* orthorhombic Zr<sub>2</sub>CoNi<sub>3</sub>Si<sub>4</sub> (C222): SevenNet-l3i5 (machine-learned potential) energy of formation -0.83 eV/atom
* GeSiO4 (Cc): SevenNet-l3i5 (machine-learned potential) energy of formation -2.19 eV/atom
* tetragonal BaSrNb<sub>2</sub>O<sub>6</sub> (P4/mmm): DFT (LDA) energy of formation -3.31 eV/atom
* HfSnO4 (P21/m): LAK (remark: doubtful: it includes the strain energy of another functional's geometry) energy of formation -2.88 eV/atom